Simulation summary

r2SCAN run on cubic Ca₃Fe₄P₄ in No. 217 finished: avg. spin mag. moment per Fe (own + induced) = 2.29 μ_B
r2SCAN+U run on triclinic CuPdO₃ in No. 2 finished: avg. spin mag. moment per Cu (own + induced) = 1 μ_B
r2SCAN+U run on trigonal ScWMoO₆ in No. 163 finished: avg. spin mag. moment per Mo (own + induced) = 3 μ_B
r2SCAN run on orthorhombic Sr₂MnN₃ in No. 64 finished: avg. spin mag. moment per Mn (own + induced) = 1.7 μ_B